{"formula": "a shorted capacitor of polar (Pca21) ZrO2 (001) between Ti-ended TiN(111) electrodes", "case": "8 cation planes thick, rock-salt TiN strained to fit the film, abrupt single-domain model, polarization counted from cubic fluorite, with 1/2 O removed and 1/2 N added for each outermost cation at its top interface, polarized toward the top interface, at the interface that the polarization points toward", "xc": "r²SCAN+rVV10", "remark": "not checked against measurements; the film reconstructed here", "maximum protrusion of film oxygen beyond the film's outermost cations [Å]": 1.56}